Computed values

compound & space group & theory & density of states within about 0.4 eV of the Fermi energy [states/eV per atom] \\
\hline
IrTaZr$_2$ & Cmmm, #65 & DFT (LDA) & 0.923 \\